Al4SnC2Se (P-6m2) was studied in LDA, where its cell volume per atom equals 14 Å³ per atom.

Pt7Ge (Fm-3m) (+1% uniaxial strain along [110]) was studied in PBEsol, where its cell volume per atom equals 15 Å³ per atom.

stannite Ag₂ZnSiSe₄ was studied in SevenNet-l3i5 (machine-learned potential), where its cell volume per atom equals 25 Å³ per atom.

Within HSE06, Cs3NbO4 (Imm2) (+1.5% biaxial strain in the (001) plane) is found to have a cell volume per atom of 27 Å³ per atom.